First-principles data

Task: estimate the RPBE result for Zr substituting for Al at the (211) twin boundary in θ-CuAl2 (one solute atom per 0.74 nm²) (remark: not checked against measurements).
Answer: min E_seg vs. substitutional solute in bulk CuAl₂ (E_seg < 0: segregation favored) -0.40 eV